We ran AM05 on CeZn2GaAl (Imm2) and found that its density of states within about 0.2 eV of the Fermi level is 2.179 states/eV per atom, its spin polarisation near the Fermi level is 78.53 % and its largest spin moment on one atom is 0.595 μB.
When MgMoCu2 (P4/mmm) is calculated with hybrid DFT (HSE06), the density of states within about 0.2 eV of the Fermi level is 0.371 states/eV per atom and the mean Fermi velocity is 6.405 10⁵ m/s.
When AuAs (P-3m1) (lattice parameters set to PtAs values) is calculated with rMS-RPBEl, the density of states within about 0.2 eV of the Fermi level is 0.354 states/eV per atom and the mean Fermi velocity is 8.875 10⁵ m/s.
We ran PBEsol+SOC on LaAuInGe2 (I-4m2) (lattice parameters set to LaAuAgGe2 values) and found that its density of states within about 0.2 eV of the Fermi level is 0.479 states/eV per atom.
We ran LAK on BaCaZn2Si2 (P-3m1) (lattice parameters set to BaCaZn2Ge2 values) and found that its density of states within about 0.2 eV of the Fermi level is 0.129 states/eV per atom.
When PbGe (Cm) is calculated with hybrid DFT (HSE06), the density of states within about 0.2 eV of the Fermi level is 0.217 states/eV per atom.
When Zr2PtCuAl4 (Amm2) is calculated with WC, the density of states within about 0.2 eV of the Fermi level is 0.561 states/eV per atom.
We ran hybrid DFT (HSE06) on ScAuGe (P6_3mc) and found that its density of states within about 0.2 eV of the Fermi level is 0.218 states/eV per atom.
We ran r²SCAN+SOC on Ti4AuAg (P4/mmm) and found that its density of states within about 0.2 eV of the Fermi level is 0.479 states/eV per atom.
We ran rMS-RPBEl on NbIn (P2_1/m) and found that its density of states within about 0.2 eV of the Fermi level is 0.415 states/eV per atom and its mean Fermi velocity is 3.925 10⁵ m/s.
We ran DFT (PBEsol) on W6PtAg (Pm-3) (lattice parameters set to Nb6PtAg values) and found that its density of states within about 0.2 eV of the Fermi level is 1.012 states/eV per atom.
When SnHgSeTe (Pmc21) is calculated with rVV10, the density of states within about 0.2 eV of the Fermi level is 0.319 states/eV per atom.